Relaxed structures from a DFT study of C on Si's site near the interface of pseudomorphic Si0.75Ge0.25 on Si(001)

They can include metastable forms and reference structures, such as a clean host or a free molecule. Learned potentials proposed many of the starting structures, and made any amorphous part.

A periodic cell (CGe30Si209), relaxed in HSE06:
240
Lattice="12.174 0 0 0 12.174 0 0 0 32.9198" pbc="T T T"
Si 7.914 0.599 0.68
Si 11.564 1.855 0.684
Si 3.037 3.032 0.703
Si 6.679 4.288 0.682
Ge 10.343 5.474 0.709
Si 1.83 6.684 0.702
Si 5.47 7.928 0.7
Ge 9.119 9.134 0.708
Ge 0.63 10.308 0.684
Si 4.27 11.566 0.709
Ge 0.012 0.026 2.086
Si 3.659 1.216 2.078
Ge 7.31 2.444 2.081
Si 10.97 3.631 2.105
Si 2.406 4.85 2.058
Si 6.108 6.111 2.052
Si 9.752 7.309 2.12
Si 1.231 8.478 2.107
Si 4.856 9.74 2.086
Si 8.469 10.979 2.087
Ge 4.25 5.497 3.44
Si 7.912 6.711 3.441
Si 1.865 0.612 3.47
Si 5.469 1.796 3.464
Si 9.165 3.029 3.481
Si 0.604 4.275 3.463
Si 11.582 7.893 3.48
Si 3.04 9.136 3.469
Si 6.668 10.354 3.466
Ge 10.304 11.569 3.501
Si 6.088 0.004 4.848
Si 3.61 7.319 4.848
Si 7.295 8.517 4.798
Si 10.974 9.709 4.836
Si 2.468 10.976 4.831
Si 9.719 1.246 4.905
Ge 1.21 2.435 4.881
Ge 4.87 3.626 4.886
Ge 8.534 4.879 4.863
Si 0.005 6.076 4.864
Si 7.885 0.643 6.237
Si 1.823 6.68 6.236
Ge 5.479 7.88 6.219
Ge 9.135 9.081 6.217
Ge 0.62 10.371 6.234
Si 4.261 11.619 6.213
Si 11.531 1.828 6.287
Si 3.032 3.048 6.301
Si 6.709 4.251 6.279
Si 10.385 5.463 6.266
Si 3.66 1.225 7.643
Si 7.303 2.44 7.642
Si 2.428 4.876 7.641
Si 6.077 6.047 7.647
Si 9.721 7.246 7.635
Si 1.208 8.498 7.595
Ge 4.883 9.787 7.614
Ge 8.543 10.981 7.635
Si 0.001 0.032 7.661
Si 10.954 3.652 7.663
Si 1.834 0.633 9.012
Si 5.481 1.852 9.01
Si 9.12 3.033 9.027
Si 0.614 4.265 9.024
Si 4.258 5.434 9.015
Si 7.903 6.646 8.995
Ge 11.555 7.917 9.02
Ge 3.005 9.143 9.017
Si 6.712 10.356 9.023
Si 10.381 11.585 9.052
Ge 6.13 0.025 10.412
Si 9.74 1.222 10.406
Si 1.254 2.454 10.39
Si 4.857 3.635 10.42
Si 8.472 4.846 10.386
Si 0.025 6.077 10.406
Ge 3.655 7.265 10.429
Ge 7.315 8.502 10.4
Si 10.956 9.765 10.434
Si 2.376 10.987 10.394
Si 7.971 0.622 11.832
Ge 11.599 1.812 11.796
Si 3.036 3.041 11.809
Si 6.669 4.263 11.794
Ge 10.317 5.509 11.757
Si 1.805 6.672 11.819
Si 5.496 7.87 11.818
Si 9.14 9.164 11.802
Si 0.61 10.342 11.795
Ge 4.221 11.579 11.786
Si 3.595 1.214 13.202
Si 7.322 2.455 13.152
Ge 10.969 3.689 13.231
Si 2.443 4.868 13.184
Si 6.063 6.071 13.209
Si 9.69 7.338 13.159
Si 1.239 8.525 13.153
Ge 4.883 9.712 13.204
Si 8.562 10.961 13.206
Si 0.016 12.129 13.198
Si 7.899 6.7 14.545
Ge 11.546 7.939 14.532
Si 1.81 0.532 14.591
Ge 5.471 1.838 14.55
Si 9.095 3.069 14.563
Si 0.665 4.297 14.594
Si 4.217 5.508 14.597
Si 3.023 9.111 14.577
Si 6.737 10.361 14.569
Si 10.4 11.525 14.589
Ge 9.723 1.209 15.931
Ge 1.23 2.417 15.943
Si 4.864 3.696 15.943
Si 8.514 4.887 15.923
Si 7.312 8.523 15.914
Si 6.08 12.155 15.938
Ge 0.051 6.135 16.018
Si 3.592 7.338 15.998
Si 11.009 9.726 16.015
Si 2.4 10.878 15.993
Si 7.875 0.587 17.316
Si 11.578 1.759 17.33
Si 3.053 3.123 17.316
Si 6.697 4.284 17.29
Si 10.337 5.442 17.302
Si 5.478 7.936 17.27
Si 9.132 9.112 17.284
Si 4.239 11.577 17.279
Si 1.77 6.974 17.515
Si 0.695 10.084 17.489
Si 3.635 1.25 18.645
Si 7.295 2.442 18.646
Si 6.122 6.123 18.643
Si 9.846 7.32 18.637
Si 4.762 9.721 18.632
Si 10.971 3.616 18.663
Si 2.426 4.978 18.671
C 1.223 8.53 18.65
Si 8.478 10.921 18.654
Si 0.015 12.065 18.665
Si 11.837 8.001 19.8
Si 2.776 9.049 19.805
Si 1.812 0.609 20.003
Si 5.47 1.828 20.003
Si 9.128 3.039 20.006
Si 0.624 4.269 20.008
Si 4.29 5.495 20.01
Si 7.979 6.724 19.994
Si 6.622 10.32 19.998
Si 10.321 11.548 20.005
Si 8.53 4.88 21.35
Si 0.042 6.153 21.285
Si 3.589 7.338 21.286
Si 11.018 9.707 21.283
Si 2.395 10.9 21.284
Si 9.732 1.21 21.359
Si 1.216 2.437 21.361
Si 4.873 3.656 21.36
Si 7.301 8.521 21.351
Si 6.076 12.165 21.351
Si 7.906 0.599 22.71
Si 11.56 1.831 22.712
Si 3.044 3.042 22.714
Si 6.701 4.266 22.71
Si 10.374 5.525 22.662
Si 1.831 6.694 22.708
Si 5.438 7.93 22.665
Si 9.167 9.113 22.663
Si 0.602 10.355 22.705
Si 4.233 11.523 22.665
Si 3.64 1.189 24.041
Si 10.966 3.684 24.04
Si 6.059 6.1 24.042
Si 8.548 10.942 24.044
Si 12.172 0.005 24.071
Si 7.305 2.433 24.065
Si 2.433 4.868 24.072
Si 9.74 7.309 24.059
Si 1.216 8.525 24.063
Si 4.867 9.736 24.059
Si 1.825 0.609 25.428
Si 5.47 1.809 25.408
Si 9.137 3.059 25.41
Si 0.606 4.267 25.429
Si 4.258 5.477 25.427
Si 7.899 6.702 25.404
Si 11.564 7.917 25.427
Si 3.042 9.131 25.425
Si 6.709 10.338 25.405
Si 10.349 11.568 25.43
Si 9.743 1.23 26.782
Si 1.217 2.438 26.788
Si 4.865 3.64 26.776
Si 8.509 4.874 26.775
Si 12.169 6.091 26.792
Si 3.649 7.305 26.787
Si 7.306 8.52 26.781
Si 10.958 9.742 26.792
Si 2.437 10.957 26.789
Si 6.094 12.165 26.774
Si 7.912 0.613 28.141
Si 3.045 3.046 28.149
Si 6.688 4.253 28.142
Si 10.336 5.478 28.144
Si 5.479 7.91 28.143
Si 9.129 9.133 28.15
Si 4.266 11.564 28.146
Si 11.567 1.831 28.153
Si 1.825 6.699 28.152
Si 0.612 10.35 28.152
Si 0.005 0.003 29.513
Si 3.656 1.219 29.512
Si 7.298 2.432 29.513
Si 10.952 3.656 29.517
Si 2.436 4.873 29.512
Si 6.077 6.08 29.506
Si 9.731 7.302 29.509
Si 1.221 8.525 29.516
Si 4.874 9.735 29.505
Si 8.521 10.964 29.51
Si 1.831 0.61 30.878
Si 5.474 1.828 30.887
Si 9.123 3.039 30.877
Si 0.614 4.266 30.875
Si 4.256 5.481 30.884
Si 7.899 6.694 30.867
Si 11.562 7.907 30.864
Si 3.056 9.126 30.876
Si 6.692 10.352 30.872
Si 10.351 11.574 30.871
Si 9.742 1.218 32.248
Si 1.22 2.438 32.242
Si 8.494 4.866 32.226
Si 0.019 6.098 32.235
Si 7.274 8.515 32.229
Si 10.952 9.735 32.209
Si 2.476 10.961 32.23
Si 6.086 12.172 32.248
Si 4.856 3.654 32.253
Si 3.65 7.305 32.257

A periodic cell (CGe60Si419), relaxed in HSE06:
480
Lattice="12.174 12.174 0 -12.174 12.174 0 0 0 32.9198" pbc="T T T"
Si -0.611 1.856 0.688
Ge -1.831 5.475 0.711
Si 1.829 6.684 0.704
Si -6.704 7.928 0.702
Si 5.468 7.926 0.702
Ge -3.054 9.136 0.71
Ge 9.119 9.134 0.71
Ge 0.63 10.308 0.686
Si -7.904 11.567 0.712
Si 4.27 11.565 0.712
Si -4.26 12.774 0.682
Si 7.914 12.773 0.683
Si -0.61 14.028 0.687
Si -9.138 15.206 0.705
Si 3.038 15.205 0.707
Si -5.495 16.462 0.684
Si 6.679 16.463 0.685
Ge -1.831 17.648 0.711
Si 1.83 18.857 0.706
Ge 0.63 22.482 0.687
Ge 0.012 0.026 2.086
Si -1.205 3.633 2.105
Si 2.405 4.85 2.058
Si -6.066 6.112 2.052
Si 6.106 6.11 2.052
Si -2.422 7.31 2.12
Si 1.231 8.478 2.107
Si -7.317 9.74 2.086
Si 4.856 9.739 2.086
Si -3.704 10.98 2.086
Si 8.468 10.979 2.087
Ge 0.013 12.199 2.086
Si -8.516 13.391 2.078
Si 3.66 13.389 2.079
Ge -4.864 14.618 2.081
Ge 7.31 14.618 2.081
Si -1.204 15.805 2.104
Si 2.406 17.023 2.058
Si -2.423 19.483 2.119
Si 1.231 20.652 2.107
Ge 4.248 5.497 3.439
Si -4.262 6.712 3.439
Ge 4.249 17.671 3.439
Si -4.264 18.884 3.437
Si -3.01 3.03 3.479
Si 0.602 4.276 3.461
Si -0.592 7.893 3.479
Si -9.134 9.137 3.467
Si 3.04 9.136 3.468
Si -5.505 10.354 3.462
Si 6.668 10.353 3.464
Ge -1.869 11.569 3.499
Ge 10.304 11.569 3.499
Si -10.31 12.786 3.469
Si 1.866 12.785 3.469
Si -6.706 13.971 3.462
Si 5.469 13.97 3.463
Si -3.01 15.203 3.479
Si 0.604 16.449 3.462
Si -0.592 20.067 3.478
Si 3.61 7.319 4.845
Si -4.878 8.519 4.793
Si 7.293 8.515 4.793
Si -1.2 9.709 4.833
Si -9.707 10.975 4.826
Si 2.468 10.976 4.828
Si -6.086 12.178 4.843
Si 6.088 12.177 4.844
Si 3.61 19.494 4.843
Si -1.2 21.882 4.831
Ge 1.207 2.436 4.876
Ge -3.641 4.879 4.859
Si 0.004 6.076 4.862
Si -2.454 13.419 4.9
Si 9.718 13.42 4.901
Ge 1.212 14.608 4.876
Ge -7.306 15.8 4.882
Ge 4.87 15.799 4.882
Ge -3.641 17.053 4.858
Si 0.005 18.251 4.859
Si 1.822 6.681 6.232
Ge -6.694 7.883 6.21
Ge 5.479 7.881 6.215
Ge -3.038 9.081 6.212
Ge 0.621 10.371 6.23
Si -7.913 11.618 6.205
Si 4.261 11.619 6.209
Si -4.288 12.816 6.231
Si 7.885 12.817 6.231
Si 1.823 18.856 6.23
Ge -3.04 21.252 6.207
Ge 0.62 22.543 6.228
Si -0.644 1.828 6.282
Si 3.029 3.049 6.293
Si -1.79 5.463 6.262
Si -0.64 14.001 6.279
Si 3.033 15.222 6.296
Si -5.466 16.426 6.272
Si 6.708 16.425 6.273
Si -1.789 17.638 6.258
Si 2.427 4.876 7.635
Si -2.453 7.246 7.629
Si 1.208 8.498 7.589
Ge -7.292 9.787 7.606
Ge 4.882 9.787 7.608
Ge -3.632 10.981 7.628
Ge 8.541 10.976 7.621
Si -8.519 13.398 7.628
Si 3.661 13.4 7.636
Si -4.871 14.614 7.63
Si 7.303 14.614 7.634
Si -1.215 15.826 7.648
Si 2.429 17.052 7.632
Si -6.097 18.221 7.64
Si 6.079 18.225 7.634
Si -2.453 19.42 7.626
Si 1.208 20.672 7.588
Si -0.002 0.029 7.653
Si -1.22 3.651 7.657
Si 0.001 12.206 7.654
Si 0.613 4.263 9.016
Si 4.257 5.435 9.007
Si -4.272 6.646 8.986
Ge -0.619 7.916 9.013
Ge 3.004 9.143 9.011
Si -5.463 10.355 9.014
Si 6.713 10.356 9.013
Si -1.793 11.585 9.043
Si 10.376 11.576 9.037
Si -10.341 12.804 9
Si 1.834 12.809 9.005
Si -6.699 14.028 8.991
Si 5.483 14.028 9.003
Si -3.048 15.205 9.007
Si 9.119 15.205 9.019
Si 0.614 16.443 9.012
Si 4.262 17.617 9
Si -4.27 18.821 8.986
Ge -0.62 20.09 9.012
Ge 3.005 21.317 9.009
Si 1.254 2.448 10.375
Si -3.702 4.846 10.377
Si 0.025 6.075 10.396
Ge 3.656 7.266 10.42
Ge -4.86 8.5 10.39
Ge 7.317 8.504 10.389
Si -1.219 9.765 10.424
Si -9.799 10.986 10.384
Si 2.376 10.988 10.385
Ge -6.057 12.202 10.39
Ge 6.131 12.198 10.402
Si -2.435 13.399 10.39
Si 9.733 13.384 10.386
Si 1.255 14.634 10.375
Si -7.316 15.806 10.404
Si 4.865 15.821 10.4
Si -3.69 17.016 10.365
Si 0.026 18.251 10.396
Ge 3.658 19.441 10.421
Si -1.22 21.937 10.424
Ge -1.857 5.508 11.747
Ge -1.856 17.685 11.748
Ge -0.581 1.788 11.766
Si 1.807 6.669 11.808
Si -6.677 7.869 11.812
Si 5.498 7.872 11.806
Si -3.036 9.161 11.79
Si 9.139 9.165 11.795
Si 0.609 10.345 11.784
Ge -7.955 11.576 11.777
Ge 4.222 11.581 11.775
Si -4.22 12.805 11.799
Si 7.969 12.794 11.825
Ge -0.577 13.994 11.778
Si -9.136 15.207 11.792
Si 3.043 15.238 11.779
Si -5.49 16.428 11.763
Si 6.672 16.439 11.787
Si 1.807 18.849 11.808
Si 0.609 22.513 11.783
Si 1.239 8.525 13.138
Si -4.852 14.629 13.136
Si 7.322 14.629 13.145
Si 1.239 20.698 13.141
Ge -1.219 3.657 13.188
Si 2.446 4.858 13.163
Si -2.482 7.336 13.152
Ge -7.294 9.71 13.195
Ge 4.882 9.714 13.195
Si -3.643 10.972 13.162
Si 8.56 10.96 13.201
Si 0.011 12.139 13.177
Si -8.579 13.385 13.193
Si 3.609 13.419 13.159
Ge -1.205 15.865 13.222
Si 2.444 17.049 13.174
Si -6.081 18.234 13.167
Si 6.066 18.246 13.204
Si -2.481 19.514 13.151
Si 0.015 24.297 13.187
Si 0.649 4.246 14.536
Si 4.262 5.478 14.537
Si -4.272 6.698 14.542
Ge -0.622 7.941 14.523
Si -1.821 11.555 14.528
Si 1.827 12.757 14.532
Ge -6.698 14.003 14.538
Ge 5.47 14.014 14.541
Si -4.273 18.878 14.534
Ge -0.626 20.118 14.523
Si 3.02 9.11 14.566
Si -5.439 10.357 14.558
Si 6.735 10.363 14.566
Si 10.4 11.525 14.583
Si -10.363 12.695 14.582
Si 9.096 15.24 14.553
Si -3.084 15.251 14.552
Si 0.665 16.481 14.585
Si 4.218 17.682 14.59
Si 3.021 21.279 14.568
Ge 1.233 2.403 15.932
Si -3.661 4.882 15.919
Ge 0.022 6.064 15.94
Si 3.662 7.297 15.915
Si -4.864 8.52 15.91
Si 7.316 8.527 15.91
Si -1.234 9.769 15.934
Si 2.428 10.95 15.912
Si -6.091 12.148 15.929
Si 6.081 12.159 15.935
Ge -2.46 13.394 15.92
Ge 9.726 13.384 15.924
Ge 1.228 14.603 15.933
Si -7.299 15.858 15.931
Si 4.862 15.868 15.937
Si -3.662 17.068 15.914
Si -9.771 10.868 15.986
Ge 0.049 18.317 16.011
Si 3.589 19.509 15.992
Si -1.16 21.903 16.009
Si -0.592 1.755 17.326
Si -1.839 5.433 17.304
Si 1.869 6.701 17.314
Si -6.699 7.923 17.267
Si 5.487 7.932 17.271
Si -3.049 9.116 17.285
Si 0.602 10.359 17.282
Si -7.924 11.545 17.273
Si 4.24 11.586 17.28
Si -4.301 12.763 17.311
Si 7.88 12.767 17.313
Si -0.623 14.006 17.323
Si -9.093 15.223 17.308
Si 3.049 15.301 17.312
Si -5.473 16.456 17.285
Si 6.694 16.452 17.287
Si -1.848 17.648 17.296
Si -3.038 21.3 17.281
Si 1.768 19.147 17.512
Si 0.699 22.257 17.486
Si -6.097 6.1 18.643
Si -2.432 7.285 18.645
Si 1.222 8.532 18.645
Si -7.409 9.7 18.633
Si 4.864 9.756 18.639
Si -8.515 13.377 18.644
Si 3.638 13.432 18.645
Si -4.878 14.616 18.645
Si 7.296 14.616 18.647
Si -6.042 18.295 18.643
Si -2.331 19.515 18.637
C 1.224 20.703 18.649
Si -1.204 3.606 18.663
Si 2.465 4.872 18.665
Si -3.705 10.924 18.654
Si 8.523 10.945 18.654
Si -0.021 12.169 18.658
Si -1.225 15.837 18.663
Si 2.407 17.149 18.671
Si 0.035 24.242 18.664
Si -0.335 20.178 19.802
Si 2.776 21.219 19.807
Si 0.621 4.261 20.008
Si 4.301 5.494 20.01
Si -4.267 6.697 20.003
Si -0.607 7.909 20
Si 3.046 9.14 20.006
Si -5.556 10.317 20.003
Si 6.694 10.346 20.006
Si -1.862 11.549 20.004
Si 10.353 11.559 20.011
Si -10.348 12.78 20.007
Si 1.816 12.789 20.003
Si -6.697 13.997 20.007
Si 5.473 14.004 20.009
Si -3.051 15.216 20.01
Si 9.127 15.21 20.012
Si 0.611 16.446 20.013
Si 4.259 17.658 20.017
Si -4.19 18.901 19.999
Si -9.776 10.896 21.29
Si 0.04 18.33 21.291
Si 3.581 19.509 21.293
Si -1.147 21.883 21.29
Si 1.22 2.434 21.364
Si -3.656 4.87 21.362
Si 0.003 6.087 21.363
Si 3.661 7.312 21.364
Si -4.889 8.518 21.362
Si 7.317 8.524 21.362
Si -1.228 9.733 21.361
Si 2.435 10.965 21.363
Si -6.097 12.163 21.358
Si 6.087 12.175 21.363
Si -2.446 13.385 21.363
Si 9.739 13.387 21.368
Si 1.214 14.612 21.364
Si -7.296 15.829 21.364
Si 4.866 15.828 21.369
Si -3.645 17.056 21.357
Si -0.608 1.829 22.723
Si 3.046 3.045 22.718
Si -1.828 5.48 22.72
Si 1.831 6.697 22.72
Si -6.747 7.929 22.676
Si 5.489 7.914 22.722
Si -3.056 9.129 22.72
Si 0.603 10.351 22.717
Si -7.941 11.523 22.672
Si 4.262 11.568 22.724
Si -4.27 12.773 22.721
Si 7.915 12.778 22.723
Si -0.615 14.002 22.717
Si 3.04 15.218 22.725
Si -5.469 16.44 22.721
Si 6.693 16.434 22.723
Si -1.799 17.698 22.669
Si 1.826 18.87 22.718
Si -2.994 21.287 22.673
Si 0.608 22.527 22.715
Si -8.535 13.365 24.047
Si -1.207 15.856 24.046
Si 0 0.002 24.08
Si -1.219 3.655 24.082
Si 2.435 4.869 24.081
Si 6.088 6.087 24.082
Si -2.442 7.304 24.078
Si 1.216 8.525 24.078
Si -7.314 9.737 24.07
Si 4.876 9.74 24.079
Si 8.552 10.941 24.052
Si -3.655 10.955 24.084
Si -0.004 12.177 24.08
Si 3.651 13.392 24.083
Si -4.869 14.607 24.074
Si 7.305 14.607 24.082
Si 2.431 17.045 24.081
Si 6.056 18.274 24.051
Si -2.427 19.481 24.069
Si 1.216 20.699 24.074
Si -3.046 3.043 25.442
Si 0.608 4.265 25.441
Si 4.261 5.476 25.439
Si -4.282 6.7 25.421
Si -0.613 7.915 25.438
Si -9.135 9.132 25.437
Si 3.046 9.132 25.436
Si -5.487 10.345 25.434
Si 6.716 10.34 25.422
Si -1.828 11.568 25.442
Si 10.351 11.566 25.44
Si -10.348 12.784 25.436
Si 1.823 12.785 25.441
Si -6.706 13.984 25.416
Si 5.479 13.998 25.441
Si -3.035 15.231 25.418
Si 0.605 16.439 25.437
Si 4.256 17.653 25.437
Si -4.253 18.869 25.433
Si -0.607 20.089 25.438
Si 1.218 2.437 26.799
Si -3.667 4.873 26.79
Si -0.005 6.09 26.801
Si 3.651 7.304 26.796
Si -4.874 8.521 26.795
Si 7.311 8.519 26.795
Si -1.218 9.741 26.801
Si -9.739 10.96 26.798
Si 2.437 10.958 26.798
Si -6.092 12.173 26.793
Si 6.096 12.166 26.789
Si -2.431 13.405 26.792
Si 9.739 13.392 26.803
Si 1.215 14.613 26.799
Si -7.309 15.813 26.785
Si 4.869 15.826 26.797
Si -3.653 17.041 26.794
Si -0.003 18.263 26.801
Si 3.649 19.48 26.796
Si -1.216 21.914 26.801
Si -4.264 12.788 28.149
Si -0.607 1.829 28.163
Si 3.045 3.044 28.159
Si -1.838 5.478 28.154
Si 1.826 6.699 28.159
Si -6.698 7.91 28.155
Si 5.481 7.909 28.151
Si -3.048 9.133 28.158
Si 9.132 9.132 28.162
Si 0.611 10.349 28.159
Si -7.916 11.568 28.161
Si 4.266 11.563 28.155
Si 7.911 12.781 28.161
Si -0.608 14.005 28.163
Si 3.044 15.22 28.159
Si -5.484 16.425 28.15
Si 6.69 16.433 28.162
Si -1.83 17.648 28.16
Si 1.826 18.872 28.16
Si 0.611 22.524 28.16
Si 0.005 0.002 29.521
Si -1.222 3.656 29.524
Si 2.436 4.873 29.518
Si 6.078 6.079 29.512
Si -2.444 7.303 29.516
Si 1.221 8.525 29.521
Si -7.302 9.736 29.514
Si 4.874 9.733 29.512
Si -3.654 10.964 29.516
Si 8.521 10.959 29.524
Si 0.005 12.176 29.519
Si -8.523 13.395 29.525
Si 3.656 13.393 29.519
Si -4.876 14.605 29.521
Si 7.298 14.605 29.524
Si -1.218 15.828 29.53
Si 2.436 17.047 29.52
Si 6.077 18.258 29.52
Si -2.441 19.474 29.517
Si 1.221 20.699 29.522
Si 0.613 4.266 30.881
Si 4.256 5.48 30.889
Si -4.273 6.697 30.876
Si -0.612 7.908 30.869
Si -9.12 9.126 30.883
Si 3.055 9.125 30.881
Si 6.691 10.349 30.881
Si -5.483 10.353 30.878
Si -1.823 11.574 30.875
Si 10.351 11.574 30.879
Si -10.346 12.784 30.888
Si 1.831 12.783 30.883
Si -6.7 14.002 30.893
Si 5.474 14.001 30.894
Si -3.051 15.213 30.884
Si 9.123 15.213 30.884
Si 0.616 16.439 30.885
Si 4.255 17.654 30.892
Si -4.274 18.867 30.873
Si -0.611 20.081 30.871
Si 1.218 2.439 32.247
Si -3.68 4.867 32.231
Si 0.019 6.098 32.238
Si -4.9 8.518 32.234
Si 7.273 8.513 32.234
Si -1.222 9.736 32.212
Si -9.699 10.961 32.235
Si 2.476 10.96 32.233
Si 1.222 14.61 32.247
Si -3.681 17.039 32.231
Si 0.02 18.271 32.24
Si -1.222 21.909 32.214
Si 3.65 7.304 32.26
Si -6.088 12.172 32.252
Si 6.085 12.171 32.252
Si -2.432 13.392 32.252
Si 9.742 13.393 32.254
Si -7.318 15.828 32.257
Si 4.856 15.828 32.258
Si 3.65 19.479 32.262
